First-principles data

At the HISS level, interstitial O near SiO$_2$ on the (0001) and (000-1) faces of 4H-SiC (2.2 Å into the 4H-SiC from interface 2, the C face, (000-1), of 4H-SiC against SiO2, bonded to 3 Si at charge +2, bonded to 1 C + 2 Si at charge -2) (remark: one site in one model; involves a charge that breaks a bond of the interface's own; the same calculation in HSE06 missed its lab check) shows a Fermi level above the 4H-SiC VBM at which charge states 0 and -2 have equal formation energy of 3.36 eV.